Calculated properties

According to r2SCAN+rVV10, TiCdCu2Te4 (P-42m, no. 111) has a formation energy of -0.47 eV/atom.
According to r2SCAN meta-GGA, Ga6Fe6Hf (Immm, no. 71) has a formation energy of -0.16 eV/atom.
At the r2SCAN+rVV10 level, Al2Li2SeSCl4 (P2, no. 3) shows a formation energy of -1.70 eV/atom.
According to r2SCAN meta-GGA, GaNaCs2F6 (C2/m, no. 12) has a formation energy of -2.98 eV/atom.
At the r2SCAN+rVV10 level, YAgTe2 (P-3m1, no. 164) shows a formation energy of -1.08 eV/atom.
According to r2SCAN meta-GGA, Pd3CoHg2Se6 (P-3m1, no. 164) has a formation energy of -0.33 eV/atom.
At the r2SCAN+rVV10 level, CuMgYP2 (P3m1, no. 156) shows a formation energy of -1.06 eV/atom.
At the r2SCAN+rVV10 level, Ir2Se2BrCl (Pmc2_1, no. 26) shows a formation energy of -0.43 eV/atom.
According to r2SCAN+rVV10, orthorhombic cobalt ditelluride (Pnnm, no. 58) has a formation energy of -0.19 eV/atom. As measured, CoTe2 (Pnnm) has a formation enthalpy of -19.5 kcal/mol (measured at 603-723 K, corrected to 298 K with estimated heat capacity change, emf cell).
According to r2SCAN meta-GGA, C40 VSi2 (P6222) (no spin) has a formation energy of -0.46 eV/atom. In the lab, VSi2 (P6222) shows a formation enthalpy of -122 kJ/mol (298 K, Knudsen effusion mass spectrometry).
According to r2SCAN meta-GGA, monoclinic barium bismuthate (C2/m, no. 12) has a formation energy of -2.00 eV/atom.
According to r2SCAN+rVV10, LiSr2Mg2N3 (P3m1) has a formation energy of -0.77 eV/atom.
At the DFT (PBE) level, Rh2U4C3 (P4/mmm, no. 123) shows a formation energy of -0.26 eV/atom.
According to r2SCAN meta-GGA, NiScB (Cmcm, no. 63) (spin-restricted) has a formation energy of -0.51 eV/atom.
At the r2SCAN meta-GGA level, Ir3PaB (Pm-3m, no. 221) shows a formation energy of -0.55 eV/atom.
According to r2SCAN meta-GGA, GaLa3 (Pm-3m, no. 221) has a formation energy of -0.31 eV/atom.
At the HSEsol level, LaYCl3 (C2/m) shows a formation energy of -2.12 eV/atom.
According to r2SCAN+U, FeMnRbF6 (F-43m, no. 216) has a formation energy of -2.87 eV/atom.
At the r2SCANh level, mercuric sulfate (HgSO4) (C2/c, no. 15) shows a formation energy of -1.09 eV/atom. Measurements on HgSO4 (Pmn21) find a formation enthalpy of -165.1 kcal/mol, or -1.193 eV/atom.
According to DFT (PBE), FeOCl (Pmmn) has a formation energy of -1.05 eV/atom. When it is measured, the formation enthalpy is -97.65 kcal/mol (298 K).
According to r2SCAN+rVV10, K3PdP2I (Cmcm) has a formation energy of -0.90 eV/atom.
According to r2SCAN+U, VCoCs2F6 (Pmma, no. 51) has a formation energy of -2.83 eV/atom.
At the r2SCAN+U level, Co-åkermanite (CoCa2Si2O7) shows a formation energy of -3.00 eV/atom.
According to r2SCAN meta-GGA, Ni2In5Sn (P-4m2) has a formation energy of -0.14 eV/atom.
At the r2SCANh level, MoNaCsO4 (Cc, no. 9) shows a formation energy of -2.21 eV/atom.
At the HSEsol level, Al2CdLi2Te5 (P3m1, no. 156) shows a formation energy of -0.65 eV/atom.
At the HSEsol level, SrBaO2 (I4_1/amd, no. 141) shows a formation energy of -2.73 eV/atom.
At the r2SCAN meta-GGA level, AlN (Fm-3m) shows a formation energy of -1.46 eV/atom. Measurements on AlN (P63mc) find a formation enthalpy of -76.1 kcal/mol, or -1.65 eV/atom (298 K, dissociation pressure).
At the r2SCAN meta-GGA level, NbTaZr2 (Cmmm, no. 65) shows a formation energy of 0.17 eV/atom.
At the HSE06 hybrid DFT level, Ba3Lu2Hf3O12 (R3) shows a formation energy of -3.44 eV/atom.
According to r2SCAN+rVV10, ZnCuLaAs2 (P3m1, no. 156) has a formation energy of -0.84 eV/atom.
According to r2SCAN meta-GGA, Ir3Lu2Ge (P6_3/mmc, no. 194) has a formation energy of -0.93 eV/atom.